First-principles data

PtSe2, two-dimensional (2D) nanosheet, uniaxial strain ε_yy = +1%, y in-plane and ⊥ shortest lattice vector by PBEsol+SOC -> conduction band minimum below the vacuum level 4.36 eV
InSbSe3, sheet by PBE (remark: doubtful) -> conduction band minimum below the vacuum level 4.90 eV
GeS, two-dimensional (2D) nanosheet by r2SCAN -> conduction band minimum below the vacuum level 3.28 eV
WTe2, two-dimensional (2D) nanosheet, uniaxial strain ε_yy = -0.8%, y in-plane and ⊥ shortest lattice vector by r2SCAN -> conduction band minimum below the vacuum level 3.41 eV
GeSb2S4, sheet, -0.5% biaxial strain in its plane by vdW-DF-cx (remark: doubtful) -> conduction band minimum below the vacuum level 5.77 eV
SnSb2Te4, two-dimensional (2D) nanosheet by HSE06 -> conduction band minimum below the vacuum level 4.18 eV
SnSc2Te4, sheet by r2SCAN -> conduction band minimum below the vacuum level 4.52 eV
MoWS3Se, two-dimensional (2D) nanosheet by r2SCAN (remark: doubtful) -> conduction band minimum below the vacuum level 4.21 eV
Sn3S4Se2, two-dimensional (2D) nanosheet, uniaxial strain ε_yy = +1.5%, y in-plane and ⊥ shortest lattice vector by PBEsol -> conduction band minimum below the vacuum level 5.28 eV
CdTeMoO6, two-dimensional (2D) nanosheet, uniaxial strain ε_yy = -1.5%, y in-plane and ⊥ shortest lattice vector by r2SCAN -> conduction band minimum below the vacuum level 4.77 eV
V2S3Se, two-dimensional (2D) nanosheet, ε_biax = +4% in plane by r2SCAN (remark: doubtful) -> conduction band minimum below the vacuum level 5.85 eV
BiSbTe3, sheet, +3% biaxial strain in its plane by LDA -> conduction band minimum below the vacuum level 4.99 eV